Calculations on O interstitial in amorphous In-Zn-O (In:Zn = 5:1) (at a site where it rests at charge 0 as a peroxide ion, with O bonded to Zn at 2.05 Å, In at 2.30 Å, In at 2.37 Å, and O bonded to In at 2.12 Å, In at 2.23 Å, In at 2.39 Å) with r2SCAN meta-GGA (remark: a learned potential made the glass; not checked against measurements, and a related check on crystals missed; a single hole may be bound too weakly; one site in one model; includes a lasting rearrangement of the glass; in a larger cell the conduction band may take its electrons) yield an effective correlation energy U of 0.88 eV.